## CaTi$_{2}$Ga$_{4}$ (I4/mmm), neutral Ga self-interstitial, 28-atom cell, chemical potentials of the pure elements
DFT-r2SCAN results
defect formation energy: 2.55 eV